Q: What does B3LYP-D4/C-PCM give for the second intermediate in the aqueous cleavage of the B-O bond of BF2-OSi(OH)3 (a cluster model of borosilicate glass) by HF with H3O⁺ (3 further explicit waters, etchant at 1 mol/L, its parts already together, associative path; at this point: adduct)?
A: The B-O distance (bond to the leaving group) is 1.531 Å.

Q: What does B2GP-PLYP-D3(BJ)//ωB97X-D3(BJ) give for the gas-phase ion-pair dissociation e⁻ + AlH2Br → AlHBr⁺ + H⁻ + e⁻ (remark: not checked against measurements)?
A: The thermochemical threshold energy at 0 K is 10.21 eV.

Q: What does ωB97M-V/SMD//B3LYP-D4 give for H3PO4-promoted Si–N hydrolysis of the silicon nitride model cluster Si(NH2)F2-N(SiH3)2 in water (3 further explicit waters, etchant at 1 mol/L, associative path) (remark: this method missed its lab check; probably overstates the barrier, as another protonated group would leave first; ωB97M-V's Si-N barriers are far below those from measured etch rates)?
A: The Gibbs energy barrier at 25 °C (largest rise from the reactants or any minimum reached first, even off the path) is 64.9 kJ/mol and the log10 of the Eyring rate per bond in s⁻¹ (25 °C, 1 mol/L of etchant) is 1.4.

Task: estimate the HISS result for interstitial Co in monoclinic HfO2 (space group P21/c) (net spin 1 μB at charge -2 and 0 μB at charge -3) (remark: one charge is never the lowest (negative U); may be a broken-symmetry spin state; such values missed their lab check).
Answer: relaxation energy (charge -2, from the geometry of charge -3) 0.89 eV, Huang Rhys factor (charge -2, from the geometry of charge -3) 28, effective phonon energy (charge -2, along the -2/-3 configuration coordinate) 24 meV, relaxation energy (charge -3, from the geometry of charge -2) 0.88 eV, Huang Rhys factor (charge -3, from the geometry of charge -2) 27 and effective phonon energy (charge -3, along the -2/-3 configuration coordinate) 25 meV

Task: estimate the DFT-HSE06 result for the (C_Si–Va_O) defect complex in low quartz (SiO2) (charge +1, spin 1/2, about C1 symmetry, nucleus: O with 2 Si at 1.62 Å, 1.62 Å from the atom with the most spin, the higher in isotropic coupling's size of 2 such) (remark: this charge is never the stable one).
Answer: net p spin on the atom (in its PAW sphere) 0.037 electrons

Q: What does HSE06 ΔSCF on r2SCAN geometries give for the (Ga_Zr–Va_O) defect complex in m-ZrO2 (charge -1, on the O site with 3 Zr at 2.05 to 2.16 Å, atom: Zr with 6 O at 2.00 to 2.26 Å, 2.2 Å from the defect) (remark: such values missed their lab check, which had only other elements)?
A: The core-level Zr 3d binding-energy shift (relative to the perfect crystal) is -0.48 eV.

Task: estimate the r2SCAN + Boltzmann transport result for bcc Mo(111) with one adsorbed N atom per cell (155 Å² surface cell) (remark: this method missed its lab check).
Answer: diffuseness 1 - p of electron scattering (share of drift momentum lost, 0 if specular) 0.897, added resistivity times thickness per surface of a thick film 10.35 μΩ cm nm, diffuse-scattering cross-section per defect -9.3 Å² and rise in resistivity times thickness over the clean surface's, scaled to one defect per nm² -1.07 μΩ cm nm

Task: estimate the DFT-r2SCAN result for orthorhombic I (space group No. 71) (axes a < b < c) (remark: without dispersion, so weakly bound layers or chains may lie too far apart; the lattice has imaginary phonons at 295 K in one or more functionals).
Answer: lattice constant a 2.954 Å, lattice constant b 3.818 Å and lattice constant c 7.697 Å